Formula	Space group	Case	Theory	Remark	Formation enthalpy [eV]
VTa$_{2}$NbC$_{4}$	Pmm2	neutral Nb-on-C antisite defect (site 4 of 4), 32-atom cell, from the pure elements	DFT-PBEsol	-	4.82
SnGeSi$_{2}$O$_{8}$	Cmm2	neutral O vacancy (next to 1 Ge and 2 Si), 24-atom cell, from the pure elements	SevenNet-0 (machine-learned potential)	-	4.23
In$_{2}$AlSb$_{3}$	P3m1	neutral Sb vacancy (next to 4 In), 24-atom cell, from the pure elements	DFT-PBE	doubtful: it includes the strain energy of another functional's geometry	1.32
monoclinic InGaAl2N4	No. 6	neutral point defect Ga(Al) (site 1 of 2), pure-element reservoirs, 32-atom supercell	DFT-PBEsol	-	1.81